DFT results

crystal; space group; system; functional; remark; result
SnSSe; Cm; -1.2% isotropic strain within the (100) plane; PBE+D3(BJ); -; "a-axis lattice constant 13.71 Å; lattice parameter b 3.713 Å; cell parameter along the c axis 8.650 Å; mass per unit volume 5.335 g/cm³; average nearest-neighbor distance 2.622 Å; distance from tin to the closest atom in its first coordination shell 2.570 Å"
AgCuGeTe₃; Cm; -; DFT (PBE); -; calculated energy band gap 0.00 eV
FeTaO₄; P2₁/c; -; DFT (PBEsol); not the ground state; net spin moment 0.82 μB/atom
FeNi; Pm-3m; -; DFT (PBE); without LO-TO splitting; maximum zone-center phonon frequency (no LO-TO splitting) 203 1/cm